## A15 Nb3Al (space group Pm-3n), at 4.5 GPa
HSE06 results
computed band gap: 0.00 eV
experiment: Nb3Al (Pm-3n) at ambient pressure: band gap 0 eV (a metal, no gap)

## Y3NbO7 (space group Cmcm, orthorhombic), +0.8% biaxial strain in the (001) plane
evGW0@r2SCAN results
computed smallest direct gap: 5.199 eV

## Ca5Au4Mg (space group P4/mmm, tetragonal), +1.2% uniaxial strain along [001]
SOGGA results
computed band gap: 0.00 eV

## KNaMnH6 (space group I-4m2, tetragonal)
DSH results
net magnetic moment: 0.33 μB/atom

## Li2ZnGeTe4 (space group I-42m, tetragonal)
HSE06 results
mean electron effective mass: 0.24 m_e

## Hf2CoSi2 (space group C2/m, monoclinic), +1.5% biaxial strain in the (001) plane
r2SCAN results
remark: doubtful
energy relative to the unstrained cell: 7.775 meV/atom

## HNiTe2 (space group Pmn21)
LAK results
density of states within about 0.2 eV of the Fermi level: 0.264 states/eV per atom

## gamma-U
HSE06 results
density of states within about 0.2 eV of the Fermi level: 1.800 states/eV per atom
mean Fermi velocity: 5.765 10⁵ m/s

## MgPb4SSe4 (space group I4/m, tetragonal), -0.5% biaxial strain in the (001) plane
PBEsol results
computed band gap: 0.63 eV

## K2NiF4-type Ca2GeO4, +1.5% uniaxial strain along [110], other dimensions held
HSE06 results
mean distance to the nearest neighbour: 1.994 Å
shortest distance from Ca to its first shell of neighbours: 2.275 Å
longest distance from Ca to its first shell of neighbours: 2.686 Å

## GaCoF6 (space group R-3, rhombohedral)
PBEsol results
volume: 11.8 Å³/atom

## Sr2Zn3Ga4Pb (space group P-4m2, tetragonal), +1.6% uniaxial strain along [110]
PBEsol results
volume: 21.7 Å³/atom

## Mg3NbAu4 (space group P4/mmm, tetragonal), +1% biaxial strain in the (001) plane
HSE06 results
computed band gap: 0.00 eV

## Ag6Ge2O7 (space group P21, monoclinic), -2% uniaxial strain along [001]
HISS results
computed smallest direct gap: 2.120 eV

## ZrNb2SiC4 (space group R3m, rhombohedral)
PET-OMat-S (machine-learned potential) results
volume: 11.1 Å³/atom

## V4Rh4As3P (space group Pm, monoclinic)
r2SCAN results
formation energy: -0.64 eV/atom

## RbZn2Cl5 (space group C2, monoclinic)
SOGGA results
volume: 27.2 Å³/atom

## V7Zn (space group I4/mmm, tetragonal)
r2SCAN results
volume: 13.3 Å³/atom

## Hf5As4 (space group I4/m, tetragonal)
PET-OMAD-S (machine-learned potential) results
shear modulus (Hill average): 34.48 GPa
Young's modulus (Hill average): 90.72 GPa
elastic constant C11: 110.7 GPa
elastic constant C12: 75.50 GPa
elastic constant C13: 56.00 GPa
elastic constant C33: 142.1 GPa

## Pt5S8Se2 (space group P-3m1, trigonal)
rev-vdW-DF2 results
volume: 18.6 Å³/atom

## Ba3SrNi2Sb2O12 (space group P-4m2), on the lattice of Ba3SrNi2Bi2O12
r2SCAN results
remark: doubtful: two programs disagree under PBEsol
reflectance at 589 nm: 9.163 %

## TaTiNbW4Cr (space group Cm, monoclinic)
PBEsol results
computed band gap: 0.00 eV

## NbO2 (space group Fm-3m, cubic)
LDA results
remark: doubtful: it includes the strain energy of another functional's geometry
energy relative to the I41/a structure: 145.3 meV/atom

## AlB2-type CrB2, -1% uniaxial strain along [0001]
SevenNet-l3i5 (machine-learned potential) results
energy relative to the unstrained cell: 0.743 meV/atom
uniaxial stress, positive in tension: -3.073 GPa

## HfTiVS6 (space group P312, trigonal)
r2SCAN+rVV10 results
density of states within about 0.2 eV of the Fermi level: 0.350 states/eV per atom
spin polarisation near the Fermi level: 92.12 %
largest spin moment on one atom: 1.189 μB

## Ta2Ni12AlGa (space group I4/mmm, tetragonal)
r2SCAN results
density of states within about 0.4 eV of the Fermi level: 0.363 states/eV per atom

## PdZrF6 (space group R-3, rhombohedral), at 3 GPa
r2SCAN results
density of states within about 0.2 eV of the Fermi level: 1.097 states/eV per atom

## LaSH (space group P-6m2, hexagonal), at 6 GPa
r2SCAN results
mean electron effective mass: 0.39 m_e

## BaLa2SnO6 (space group P4/mmm, tetragonal)
PBEsol results
reflectance at 589 nm: 5.971 %
refractive index at 589 nm: 1.563
extinction coefficient at 589 nm: 0.282
refractive index at 193 nm: 2.064
extinction coefficient at 193 nm: 0.884

## Nb2WTe6 (space group C2/m, monoclinic)
rev-vdW-DF2 results
remark: doubtful
density of states within about 0.2 eV of the Fermi level: 0.370 states/eV per atom

## Zr2RuCo (space group R-3m, rhombohedral)
PET-OMat-S (machine-learned potential) results
remark: not the ground state
volume: 17.0 Å³/atom

## Bi3SbSeTe5 (space group R3m, rhombohedral), +3% biaxial strain in the (0001) plane, other dimensions held
HSE06+D3 results
mean distance to the nearest neighbour: 3.055 Å
shortest distance from Te to its first shell of neighbours: 3.023 Å
longest distance from Te to its first shell of neighbours: 3.277 Å